First-principles data

With PET-OMat-S (machine-learned potential), we obtain for tetragonal GeSnSTe (P4/mmm) a softest optical mode frequency at q = 0 (negative if unstable) of -165.6 cm-1.

Calculations on cubic CaHoPd<sub>2</sub> (Fm-3m) ((001) in-plane biaxial strain of +3%, no out-of-plane cell relaxation) with PBEsol (remark: not the ground state) yield a mean distance to the closest neighbouring atom of 3.057 Å, a minimum first-shell coordination distance d<sub>min</sub> of Ho of 3.057 Å and a largest Ho–ligand distance in the first coordination shell of 3.057 Å.

With MACE-MPA-0 (machine-learned potential), we obtain for monoclinic MnFe<sub>2</sub> (C2/m) (uniaxial strain ε = +2.4% along [001]) an average volume per atom of 11 Å³/atom.

With MACE-MPA-0 (machine-learned potential), we obtain for orthorhombic Li<sub>2</sub>VNbO<sub>6</sub> (Amm2) a softest optical mode frequency at q = 0 (negative if unstable) of 83.59 cm-1.